Simulation summary

[PBEsol on r²SCAN+rVV10 geometries] a free-standing (110) film of 6 cation layers cut from tetragonal (P42/nmc) HfO2, indexed on a 3.6 × 3.6 × 5.2 Å cell, with 1 × (O added as a peroxide) on each face per 26 Å² cell (remark: not checked against measurements; it may have no barrier to the lower form; the bare film was held to its symmetry; only metastable): energy of the peroxide-bearing film minus that of the bare film and the O2 consumed, per added O = -0.255 eV
[r²SCAN on r²SCAN+rVV10 geometries] vacuum-separated Hf0.5Zr0.5O2 (112) slab containing 8 cation planes and constructed from the tetragonal structure (space group P42/nmc), hkl relative to a 3.6 Å × 3.6 Å × 5.2 Å cell, alternating Hf and Zr cation planes, each surface covered with 3 HF per 37 Å² cell (remark: not checked against measurements; it may have no barrier to the lower form; rough, as the bare film leaves this phase; only metastable): ΔE_ads per HF vs. the bare slab (exothermic if negative) = -1.959 eV